DFT results

We ran r2SCAN+rVV10 on Ba2Sn4Te5Se in P-3m1 and found that its net magnetic moment μ is 0.0 Bohr magnetons per atom.

In experiments on GaS (P63/mmc), the density is 3.86 g/cm³ (hexagonal (lamellar)). We ran r2SCAN+rVV10 on beta-gallium(II) sulfide in P6₃/mmc and found that its volumetric mass density is 3.93 g cm⁻³, its signed distance to the hull of all other phases (positive above) is -91 meV/atom and its crystal binding energy relative to isolated atoms is 3.83 eV atom⁻¹.

When a ScSbO₄(1 0 2) slab in P2₁2₁2 is calculated with DFT (r2SCAN), the surface energy per unit area is 1.6 J/m².

We ran DFT (r2SCAN) on a Cu₂BeGeS₄(1 1 2) slab in I4̄2m (remark: may be polar) and found that its surface energy per unit area is 0.6 J/m².

When Zn₃GeP₂Se₂ in I4̄2d is calculated with r2SCAN+rVV10, the atomic volume is 21 Å³/atom.

When AgScV₂Te₄ in P2₁/m is calculated with DFT (r2SCAN), the net magnetic moment μ is 0.0 Bohr magnetons per atom.

When In6Ga in Pbcm is calculated with r2SCAN, for the best-conducting or the mean polarisation, the lowest plasmon energy for the most conductive or the average polarisation is 11.29 eV.

When gadolinium metaborate in P1̄ is calculated with hybrid DFT (HSE06) (remark: the magnetic order is undecided), the net magnetic moment μ is 0.0 Bohr magnetons per atom.

When a distrontium cerate(1 0 0) slab in Pnma is calculated with DFT (r2SCAN), the surface energy per unit area is 0.6 J/m².

Experiment gives Zn2GeO4 (R-3) a density of 4.82 g/cm³ (hexagonal). We ran DFT (r2SCAN) on zinc germanate in R3̄ and found that its volumetric mass density is 4.78 g cm⁻³ and its crystal binding energy relative to isolated atoms is 4.34 eV atom⁻¹.

We ran DFT (PBEsol) on Os₄AlSi₃ in P4/mmm and found that its shear modulus of elasticity is 127 GPa and its modulus of elasticity is 332 GPa.

When an As₂O₂S(0 1 0) slab in P2₁/c is calculated with r2SCAN+rVV10, the surface energy per unit area is 0.2 J/m².